With PBEsol on HSE06 geometries, we obtain for a Si substitutional on Hf paired with an O interstitial in m-hafnium oxide (charge +1, spin 1/2, about C1 symmetry) a N↑ − N↓ summed over all Hf atoms of 0.00 electrons, a N↑ − N↓ summed over all O atoms of 1.00 electrons and a N↑ − N↓ summed over all Si atoms of -0.01 electrons.